DFT results

## amidinate ligand transfer to the Al/Sc-terminated Al3Sc(111) surface (AlH2(Me-amd)* → AlH2* + Me-amd*), Me-amd: N,N'-dimethylacetamidinate
rev-vdW-DF2 results
remark: this method puts whole depositions too far uphill
reaction energy E_rxn, non-interacting separate adsorbates: -0.41 eV

## *SiCl2CH3 decomposition to *CH3 + *SiCl2 over the Si-terminated (021) facet of ZrSi2 (lattice constants c < a < b)
rev-vdW-DF2 results
remark: not checked against measurements
reaction energy E_rxn, non-interacting separate adsorbates: -0.24 eV

## the reaction RhF* → Rh* + F* on Rh(111) precovered with 4.0 I per nm², 1.01 nm² cell
RPBE//rev-vdW-DF2 results
remark: this method puts whole depositions too far uphill
reaction energy E_rxn, non-interacting separate adsorbates: 0.28 eV

## dehydrated surface of amorphous SiO2 bearing strained, exposed Si centers and 1.4 free OH groups per square nanometer, reaction BuSH → SBu* + H* (by S-H scission, opening one of the surface's Si-O bonds; BuSH = butanethiol), surface cell area 1.45 nm²
r²SCAN+rVV10 results
remark: not checked against measurements; one patch of a glass that a learned potential made; the slab has a lower form
reaction energy from the separated reactants to the adsorbed products: -2.00 eV